According to transition-state theory on r2SCAN+rVV10, one NH3 molecule in densified amorphous SiO2 (at one cell's bottleneck, in a ring of 11 Si and 11 O atoms, centred 2.13 Å from the nearest atom of the undisturbed glass, closest contact H to O 1.93 Å) (remark: not checked against measurements; the glass is a bond-switching model; a lower path may be missing; uncertain by an order of magnitude or more; a real film may be far more permeable) has a decadic logarithm of the gas permeability coefficient in mol·m⁻¹·s⁻¹·Pa⁻¹ for that cell at infinite dilution and 200 °C of -24.1, a decadic logarithm of the gas permeability coefficient in mol·m⁻¹·s⁻¹·Pa⁻¹ for that cell at infinite dilution and 400 °C of -21.6 and a decadic logarithm of the gas permeability coefficient in mol·m⁻¹·s⁻¹·Pa⁻¹ for that cell at infinite dilution and 900 °C of -18.8. According to transition-state theory on r2SCAN on r2SCAN+rVV10 geometries, one Ne atom in Si28B6P4O75 model of BPSG with three B and two P for every 14 Si (remark: not checked against measurements; the glass is a bond-switching model; uncertain by an order of magnitude or more; a real film may be far more permeable; in some cells the top is approximate, as no saddle converged) has a decadic logarithm of the gas permeability coefficient in mol/(m s Pa), low-concentration limit, 25 °C, median of 5 model cells of -19.3, a decadic logarithm of the gas permeability coefficient in mol/(m s Pa), low-concentration limit, 200 °C, median of 5 model cells of -17.1, a decadic logarithm of the gas permeability coefficient in mol/(m s Pa), low-concentration limit, 400 °C, median of 5 model cells of -16.0 and a decadic logarithm of the gas permeability coefficient in mol/(m s Pa), low-concentration limit, 900 °C, median of 5 model cells of -14.9. At the transition-state theory on r2SCAN+rVV10 level, one Kr atom in amorphous Si2N2O (at one cell's bottleneck, in a ring of 6 Si, 2 N and 4 O atoms, centred 1.98 Å from the nearest atom of the undisturbed glass, closest contact Kr to N 2.44 Å) (remark: not checked against measurements; a learned potential made the glass; uncertain by an order of magnitude or more; a real film may be far more permeable) shows a decadic logarithm of the gas permeability coefficient in mol·m⁻¹·s⁻¹·Pa⁻¹ for that cell at infinite dilution and 25 °C of -100.3, a decadic logarithm of the gas permeability coefficient in mol·m⁻¹·s⁻¹·Pa⁻¹ for that cell at infinite dilution and 200 °C of -68.7, a decadic logarithm of the gas permeability coefficient in mol·m⁻¹·s⁻¹·Pa⁻¹ for that cell at infinite dilution and 400 °C of -52.7 and a decadic logarithm of the gas permeability coefficient in mol·m⁻¹·s⁻¹·Pa⁻¹ for that cell at infinite dilution and 900 °C of -36.5. At the transition-state theory on r2SCAN+rVV10 level, one H2 molecule in amorphous Nb2O5 (at one cell's bottleneck, in a ring of 5 Nb and 5 O atoms, centred 2.12 Å from the nearest atom of the undisturbed glass, closest contact H to O 2.22 Å) (remark: not checked against measurements; a learned potential made the glass; uncertain by an order of magnitude or more; a real film may be far more permeable) shows a decadic logarithm of the gas permeability coefficient in mol·m⁻¹·s⁻¹·Pa⁻¹ for that cell at infinite dilution and 25 °C of -23.6, a decadic logarithm of the gas permeability coefficient in mol·m⁻¹·s⁻¹·Pa⁻¹ for that cell at infinite dilution and 200 °C of -19.8 and a decadic logarithm of the gas permeability coefficient in mol·m⁻¹·s⁻¹·Pa⁻¹ for that cell at infinite dilution and 400 °C of -17.8. At the transition-state theory on r2SCAN+rVV10 level, one Ne atom in hydrogen-containing amorphous carbon (36 at.% H, cell formula C96H54) (bottleneck of one supercell, 26-atom C ring, centered 1.43 Å from the nearest atom of the pristine host, shortest guest–host distance 1.92 Å for Ne···H) (remark: not checked against measurements; the glass is a bond-switching model; uncertain by an order of magnitude or more; a real film may be far more permeable) shows a decadic logarithm of the gas permeability coefficient in mol·m⁻¹·s⁻¹·Pa⁻¹ for that cell at infinite dilution and 25 °C of -30.5, a decadic logarithm of the gas permeability coefficient in mol·m⁻¹·s⁻¹·Pa⁻¹ for that cell at infinite dilution and 200 °C of -24.4 and a decadic logarithm of the gas permeability coefficient in mol·m⁻¹·s⁻¹·Pa⁻¹ for that cell at infinite dilution and 400 °C of -21.3. At the transition-state theory on rev-vdW-DF2 on r2SCAN+rVV10 geometries level, one HF molecule in glassy Si4O5N2 (remark: not checked against measurements; a learned potential made the glass; for the intact gas, which may also react with the glass; uncertain by an order of magnitude or more; a real film may be far more permeable; in some cells the gas reacts beyond the saddle, or one of the path's saddles is unconfirmed, so the barrier may be too low, or the top is approximate, as no saddle converged) shows a decadic logarithm of the gas permeability coefficient in mol/(m s Pa), low-concentration limit, 200 °C, median of 5 model cells of -21.7, a decadic logarithm of the gas permeability coefficient in mol/(m s Pa), low-concentration limit, 400 °C, median of 5 model cells of -19.7 and a decadic logarithm of the gas permeability coefficient in mol/(m s Pa), low-concentration limit, 900 °C, median of 5 model cells of -17.5. According to transition-state theory on r2SCAN+rVV10, one NH3 molecule in a-BN with sp² hybridization (remark: not checked against measurements; the glass is a bond-switching model; for the intact gas, which may also react with the glass; uncertain by an order of magnitude or more; a real film may be far more permeable; in some cells a lower path may be missing, or the barrier is only a lower bound for its path, or one of the path's saddles is unconfirmed, so the barrier may be too low) has a decadic logarithm of the gas permeability coefficient in mol/(m s Pa), low-concentration limit, 200 °C, median of 5 model cells of -42.8 and a decadic logarithm of the gas permeability coefficient in mol/(m s Pa), low-concentration limit, 400 °C, median of 5 model cells of -34.8. At the transition-state theory on r2SCAN+rVV10 level, one NH3 molecule in organosilicate glass (SiCOH) with 25% of its bridges as Si-CH2-Si (Si32C16O48H32 model) (at one supercell's bottleneck, with a closest H–O contact of 2.08 Å and its centre 1.67 Å from the nearest atom of the empty host) (remark: not checked against measurements; the glass is a bond-switching model; uncertain by an order of magnitude or more; a real film may be far more permeable) shows a decadic logarithm of the gas permeability coefficient in mol·m⁻¹·s⁻¹·Pa⁻¹ for that cell at infinite dilution and 200 °C of -15.8 and a decadic logarithm of the gas permeability coefficient in mol·m⁻¹·s⁻¹·Pa⁻¹ for that cell at infinite dilution and 400 °C of -15.4. According to transition-state theory on r2SCAN on r2SCAN+rVV10 geometries, one H2 molecule in amorphous SiBCN (hydrogen content 8 at.%, cell composition Si28B24N54C8H10) (remark: not checked against measurements; the glass is a bond-switching model; for the intact gas, which may also react with the glass; uncertain by an order of magnitude or more; a real film may be far more permeable) has a decadic logarithm of the gas permeability coefficient in mol/(m s Pa), low-concentration limit, 25 °C, median of 5 model cells of -22.4, a decadic logarithm of the gas permeability coefficient in mol/(m s Pa), low-concentration limit, 200 °C, median of 5 model cells of -18.9 and a decadic logarithm of the gas permeability coefficient in mol/(m s Pa), low-concentration limit, 400 °C, median of 5 model cells of -17.2. According to transition-state theory on r2SCAN+rVV10, one CO molecule in hydrogenated amorphous silicon carbide (SiC:H) with 42% H (modelled as Si40C44H60) (at one cell's bottleneck, centred 1.62 Å from the nearest atom of the undisturbed glass, closest contact O to H 2.02 Å) (remark: not checked against measurements; the glass is a bond-switching model; for the intact gas, which may also react with the glass; uncertain by an order of magnitude or more; a real film may be far more permeable) has a decadic logarithm of the gas permeability coefficient in mol·m⁻¹·s⁻¹·Pa⁻¹ for that cell at infinite dilution and 25 °C of -33.0, a decadic logarithm of the gas permeability coefficient in mol·m⁻¹·s⁻¹·Pa⁻¹ for that cell at infinite dilution and 200 °C of -26.6 and a decadic logarithm of the gas permeability coefficient in mol·m⁻¹·s⁻¹·Pa⁻¹ for that cell at infinite dilution and 400 °C of -23.3. According to transition-state theory on r2SCAN+rVV10, one CH4 molecule in amorphous silicon oxycarbide with 9% C and no H (modelled as Si42C10O64) (at one cell's bottleneck, in a ring of 9 Si and 9 O atoms, centred 2.44 Å from the nearest atom of the undisturbed glass, closest contact H to O 2.21 Å) (remark: not checked against measurements; the glass is a bond-switching model; uncertain by an order of magnitude or more; a real film may be far more permeable) has a decadic logarithm of the gas permeability coefficient in mol·m⁻¹·s⁻¹·Pa⁻¹ for that cell at infinite dilution and 200 °C of -22.9, a decadic logarithm of the gas permeability coefficient in mol·m⁻¹·s⁻¹·Pa⁻¹ for that cell at infinite dilution and 400 °C of -20.6 and a decadic logarithm of the gas permeability coefficient in mol·m⁻¹·s⁻¹·Pa⁻¹ for that cell at infinite dilution and 900 °C of -18.0. According to transition-state theory on r2SCAN+rVV10, one Kr atom in amorphous SiOCN with 11% H (modelled as Si40O40N18C10H14) (at one cell's bottleneck, in a ring of 7 Si, 2 N and 5 O atoms, centred 1.83 Å from the nearest atom of the undisturbed glass, closest contact Kr to O 2.57 Å) (remark: not checked against measurements; the glass is a bond-switching model; uncertain by an order of magnitude or more; a real film may be far more permeable) has a decadic logarithm of the gas permeability coefficient in mol·m⁻¹·s⁻¹·Pa⁻¹ for that cell at infinite dilution and 200 °C of -51.4 and a decadic logarithm of the gas permeability coefficient in mol·m⁻¹·s⁻¹·Pa⁻¹ for that cell at infinite dilution and 400 °C of -40.5. At the transition-state theory on PBE0-D3(BJ) on r2SCAN+rVV10 geometries level, one H2O molecule in low-k organosilicate glass (SiCOH) with a 1:1 CH3:Si ratio (Si22C22O33H66 supercell) (remark: not checked against measurements; the glass is a bond-switching model; uncertain by an order of magnitude or more; a real film may be far more permeable; in some cells a lower path may be missing) shows a decadic logarithm of the gas permeability coefficient in mol/(m s Pa), low-concentration limit, 200 °C, median of 5 model cells of -14.5 and a decadic logarithm of the gas permeability coefficient in mol/(m s Pa), low-concentration limit, 400 °C, median of 5 model cells of -14.5. According to transition-state theory on r2SCAN+rVV10, one NH3 molecule in amorphous phosphosilicate with a 1:8 phosphorus-to-silicon atom ratio (represented by Si32P4O74) (in the ring of 7 Si, 2 P and 9 O forming one cell's limiting constriction, whose centre lies 2.32 Å from the nearest atom of the undistorted network, shortest contact 2.05 Å for H···O) (remark: not checked against measurements; the glass is a bond-switching model; may hold only below about 10^3 Pa; uncertain by an order of magnitude or more; a real film may be far more permeable) has a decadic logarithm of the gas permeability coefficient in mol·m⁻¹·s⁻¹·Pa⁻¹ for that cell at infinite dilution and 25 °C of -18.3. According to transition-state theory on r2SCAN+rVV10, one HF molecule in hydrogenated amorphous silicon carbonitride (SiCN:H) with 39% H (modelled as Si36N22C28H54) (at one cell's bottleneck, centred 1.35 Å from the nearest atom of the undisturbed glass, closest contact H to N 1.97 Å) (remark: not checked against measurements; the glass is a bond-switching model; may hold only below about 10^-1 Pa; for the intact gas, which may also react with the glass; what the saddle joins is unconfirmed; the barrier is only a lower bound for its path; a lower path may be missing; uncertain by an order of magnitude or more; a real film may be far more permeable) has a decadic logarithm of the gas permeability coefficient in mol·m⁻¹·s⁻¹·Pa⁻¹ for that cell at infinite dilution and 25 °C of -23.4. At the transition-state theory on r2SCAN on r2SCAN+rVV10 geometries level, one He atom in glassy ZrO2 (remark: not checked against measurements; a learned potential made the glass; uncertain by an order of magnitude or more; a real film may be far more permeable) shows a decadic logarithm of the gas permeability coefficient in mol/(m s Pa), low-concentration limit, 25 °C, median of 5 model cells of -48.2, a decadic logarithm of the gas permeability coefficient in mol/(m s Pa), low-concentration limit, 200 °C, median of 5 model cells of -35.3 and a decadic logarithm of the gas permeability coefficient in mol/(m s Pa), low-concentration limit, 400 °C, median of 5 model cells of -28.8.